| Formula | Symmetry | Method | Result |
|---|---|---|---|
| Pd2ZrSe3 | P21/m | r2SCAN+rVV10 | average atomic basin volume of palladium from Bader analysis 18.6 Å3; average atomic basin volume of zirconium from Bader analysis 13.6 Å3; average atomic basin volume of selenium from Bader analysis 26.7 Å3 |
| Gd3Cu4Ge4 | Immm, No. 71 | r2SCAN | average atomic basin volume of gadolinium from Bader analysis 17.2 Å3; average atomic basin volume of copper from Bader analysis 14.7 Å3; average atomic basin volume of germanium from Bader analysis 21.5 Å3 |
| BaLa3Mn4O12 | Pmm2, No. 25 | r2SCAN+U | average atomic basin volume of barium from Bader analysis 19.9 Å3; average atomic basin volume of lanthanum from Bader analysis 17.5 Å3; average atomic basin volume of manganese from Bader analysis 7.2 Å3; average atomic basin volume of oxygen from Bader analysis 11.6 Å3 |
| Cs4LaCe3Se8 | R-3m, No. 166 | r2SCAN+rVV10 | average atomic basin volume of cesium from Bader analysis 38.9 Å3; average atomic basin volume of lanthanum from Bader analysis 22.5 Å3; average atomic basin volume of cerium from Bader analysis 21.8 Å3; average atomic basin volume of selenium from Bader analysis 39.9 Å3 |
| LiPb2InBr6 | R3, No. 146 | r2SCAN+rVV10 | average atomic basin volume of lithium from Bader analysis 4.1 Å3; average atomic basin volume of lead from Bader analysis 25.5 Å3; average atomic basin volume of indium from Bader analysis 31.0 Å3; average atomic basin volume of bromine from Bader analysis 40.3 Å3 |
| Sc6InGa2 | Immm | r2SCAN | average atomic basin volume of scandium from Bader analysis 16.2 Å3; average atomic basin volume of indium from Bader analysis 42.3 Å3; average atomic basin volume of gallium from Bader analysis 30.1 Å3 |
| TaNb2VN | P4/mmm, No. 123 | r2SCAN | average atomic basin volume of tantalum from Bader analysis 19.7 Å3; average atomic basin volume of niobium from Bader analysis 16.0 Å3; average atomic basin volume of vanadium from Bader analysis 11.8 Å3; average atomic basin volume of nitrogen from Bader analysis 9.8 Å3 |
| In(IO3)2(OH)·H2O | P-1, No. 2 | r2SCAN+rVV10 | average atomic basin volume of indium from Bader analysis 11.5 Å3; average atomic basin volume of hydrogen from Bader analysis 1.9 Å3; average atomic basin volume of iodine from Bader analysis 16.3 Å3; average atomic basin volume of oxygen from Bader analysis 15.6 Å3 |
| YCoAl | P-62m, No. 189 | r2SCAN | average atomic basin volume of yttrium from Bader analysis 15.5 Å3; average atomic basin volume of cobalt from Bader analysis 24.3 Å3; average atomic basin volume of aluminum from Bader analysis 14.6 Å3 |
| LaY3Al2 | Pmc21, No. 26 | r2SCAN | average atomic basin volume of lanthanum from Bader analysis 27.9 Å3; average atomic basin volume of yttrium from Bader analysis 20.6 Å3; average atomic basin volume of aluminum from Bader analysis 38.3 Å3 |
| Re3Fe2 | P4132, No. 213 | r2SCAN | average atomic basin volume of rhenium from Bader analysis 15.4 Å3; average atomic basin volume of iron from Bader analysis 10.0 Å3 |
| RbLaIn2Cl6 | R3, No. 146 | r2SCAN+rVV10 | average atomic basin volume of rubidium from Bader analysis 28.2 Å3; average atomic basin volume of lanthanum from Bader analysis 21.6 Å3; average atomic basin volume of indium from Bader analysis 33.8 Å3; average atomic basin volume of chlorine from Bader analysis 34.6 Å3 |
| C10H10Cl2CuN2 | P21/c, No. 14 | r2SCAN+rVV10 | average atomic basin volume of nitrogen from Bader analysis 12.1 Å3; average atomic basin volume of hydrogen from Bader analysis 6.1 Å3; average atomic basin volume of copper from Bader analysis 10.7 Å3; average atomic basin volume of carbon from Bader analysis 11.0 Å3; average atomic basin volume of chlorine from Bader analysis 29.6 Å3 |
| C15H14N2 | Fdd2, No. 43 | r2SCAN+rVV10 | average atomic basin volume of carbon from Bader analysis 10.3 Å3; average atomic basin volume of hydrogen from Bader analysis 6.1 Å3; average atomic basin volume of nitrogen from Bader analysis 16.7 Å3 |
| Co2V3W(PO4)6 | P1 | r2SCAN+U | average atomic basin volume of cobalt from Bader analysis 10.9 Å3; average atomic basin volume of vanadium from Bader analysis 7.8 Å3; average atomic basin volume of tungsten from Bader analysis 9.7 Å3; average atomic basin volume of phosphorus from Bader analysis 2.8 Å3; average atomic basin volume of oxygen from Bader analysis 15.1 Å3 |
| Sc2NiIn | P4/mmm, No. 123 | r2SCAN | average atomic basin volume of scandium from Bader analysis 12.0 Å3; average atomic basin volume of nickel from Bader analysis 22.2 Å3; average atomic basin volume of indium from Bader analysis 29.7 Å3 |
| PdPtCuAu | P4mm, No. 99 | r2SCAN | average atomic basin volume of palladium from Bader analysis 14.7 Å3; average atomic basin volume of platinum from Bader analysis 16.9 Å3; average atomic basin volume of copper from Bader analysis 10.4 Å3; average atomic basin volume of gold from Bader analysis 17.2 Å3 |
| Ca2RuIrSi2 | P-4m2, No. 115 | r2SCAN | average atomic basin volume of calcium from Bader analysis 15.0 Å3; average atomic basin volume of ruthenium from Bader analysis 19.7 Å3; average atomic basin volume of iridium from Bader analysis 23.5 Å3; average atomic basin volume of silicon from Bader analysis 22.9 Å3 |
| SrCu2Ag3 | P6/mmm | r2SCAN | average atomic basin volume of strontium from Bader analysis 19.6 Å3; average atomic basin volume of copper from Bader analysis 16.1 Å3; average atomic basin volume of silver from Bader analysis 21.4 Å3 |
| Cu2MgAlTe4 | I-42m, No. 121 | r2SCAN+rVV10 | average atomic basin volume of copper from Bader analysis 16.9 Å3; average atomic basin volume of magnesium from Bader analysis 7.5 Å3; average atomic basin volume of aluminum from Bader analysis 8.7 Å3; average atomic basin volume of tellurium from Bader analysis 43.4 Å3 |
| La2ZnGa | P4/mmm, No. 123 | r2SCAN | average atomic basin volume of lanthanum from Bader analysis 25.2 Å3; average atomic basin volume of zinc from Bader analysis 27.4 Å3; average atomic basin volume of gallium from Bader analysis 29.1 Å3 |
| Fe2NiPt3 | Cmmm | r2SCAN | average atomic basin volume of iron from Bader analysis 9.8 Å3; average atomic basin volume of nickel from Bader analysis 10.4 Å3; average atomic basin volume of platinum from Bader analysis 17.4 Å3 |
| CsTl2Sc3F12 | R-3m, No. 166 | r2SCAN | average atomic basin volume of cesium from Bader analysis 32.8 Å3; average atomic basin volume of thallium from Bader analysis 38.1 Å3; average atomic basin volume of scandium from Bader analysis 8.2 Å3; average atomic basin volume of fluorine from Bader analysis 16.8 Å3 |
| La3YCu2 | Pmc21 | r2SCAN | average atomic basin volume of lanthanum from Bader analysis 27.6 Å3; average atomic basin volume of yttrium from Bader analysis 21.4 Å3; average atomic basin volume of copper from Bader analysis 30.2 Å3 |